DFT results

According to r²SCAN, La$_2$PtCuSn$_4$ (Amm2) has a formation energy from the elements of -0.8 eV atom⁻¹.

According to r²SCAN, BaMg$_4$Si$_2$ (Cmmm) has a mean imaginary dielectric constant ε₂ due to interband transitions at wavelengths of 800 to 2500 nm of 18.